When PaN (space group Fm3̄m) is calculated with DFT-r2SCAN, the B0 is 234 GPa. We ran DFT-r2SCAN on Tl2Ge2O7 (space group Fd-3m) and found that its B0 is 208 GPa. We ran DFT-r2SCAN on CuInTiTe₃ (space group P2₁/m) and found that its B0 is 32 GPa. When PdHfO₄ (space group Pnc2) is calculated with DFT-r2SCAN, the B0 is 201 GPa. When A15 Mo₃Si is calculated with DFT-r2SCAN, the B0 is 265 GPa. When SrAg2F8 (space group I422) is calculated with DFT-r2SCAN, the B0 is 32 GPa. When CaHfN₂ (space group R3̄m) is calculated with DFT-PBEsol, the B0 is 180 GPa. We ran DFT-r2SCAN on Ca₂PbTiO₆ (space group R3) and found that its B0 is 131 GPa. We ran DFT-r2SCAN on Zn₂GaTaN₄ (space group I4̄2m) and found that its B0 is 175 GPa. When Co₃Ni₅ (space group P2/m) is calculated with DFT-r2SCAN, the B0 is 220 GPa. When CuZn₂GaO₄ (space group Pmn2₁) is calculated with DFT-r2SCAN, the B0 is 127 GPa. We ran DFT-r2SCAN on TiNi₄IrAl₂ (space group I4/mmm) and found that its B0 is 209 GPa. We ran DFT-r2SCAN on PrIr4Ga (space group P-6m2) and found that its B0 is 217 GPa. We ran DFT-r2SCAN on PrGaSi (space group P6̄m2) and found that its B0 is 86 GPa. We ran DFT-r2SCAN on Sr(BF₄)₂ (space group P4̄n2) and found that its B0 is 13 GPa. When LaY2BiTa2O12 (space group P2/c) is calculated with DFT-PBEsol, the B0 is 144 GPa.